1. Al3In3N5P (P3m1, trigonal): PET-MAD-S 1.6 (machine-learned potential) elastic stiffness constant C44 44.47 GPa, Poisson's ratio (Voigt–Reuss–Hill average) 0.323, theoretical Vickers hardness (H_v, empirical model) 8.600 GPa, longitudinal acoustic velocity (polycrystalline average) 6.555 km s⁻¹, transverse sound velocity v_t of the polycrystalline aggregate 3.349 km s⁻¹, Θ_D (elastic) 459.8 K
2. InAlO3 (indium aluminum oxide) (R-3c, rhombohedral): MACE-MPA-0 (machine-learned potential) elastic stiffness constant C44 77.74 GPa, Poisson's ratio (Voigt–Reuss–Hill average) 0.370, longitudinal acoustic velocity (polycrystalline average) 6.278 km s⁻¹, transverse sound velocity v_t of the polycrystalline aggregate 2.848 km s⁻¹, Θ_D (elastic) 440.0 K